{"formula": "CdTe (cadmium telluride)", "case": "vacancy–P complex (V_Cd–P_Te), -2 charge state, C_3v configuration", "xc": "RPBE at r2SCAN's lattice", "average P–Cd bond length (3 bonds of the defect P, 64-site supercell, single k-point) [Å]": 2.528}